| Formula | Case | Functional | Remark | E_vac − E_F [eV] |
|---|---|---|---|---|
| As2Te3 | Cl_Te center (3-fold site) in a sheet, 16.7% Cl | r²SCAN+D3(BJ) | doubtful | 5.0 |